| Crystal | Symmetry | System | Functional | Result | measured |
|---|---|---|---|---|---|
| hafnium dioxide | P4_2/nmc, #137 | - | GW (G₀W₀@PBE) | calculated E_gap 6.2 eV | HfO2 (monoclinic, P21/c): band gap 5.7 eV |
| Ga5P3As2 | R3m, #160 | - | GFN1-xTB (tight binding) | Voigt–Reuss–Hill shear modulus 35.49 GPa; isotropic Young's modulus in the Voigt–Reuss–Hill (VRH) scheme 89.83 GPa; elastic modulus C11 116.6 GPa; elastic modulus C12 41.26 GPa; elastic modulus C13 33.60 GPa; elastic modulus C33 124.3 GPa | - |
| TiCo6Ge6 | P6/mmm, #191 | biaxial ε∥ = -2.4%, (11-20) plane | GGA-PBEsol | mean atomic volume 12 Å^3/atom | - |
| Cu2PbSnS5 | P3m1, #156 | at 0.5 GPa | rSCAN | calculated E_gap 0.0 eV | - |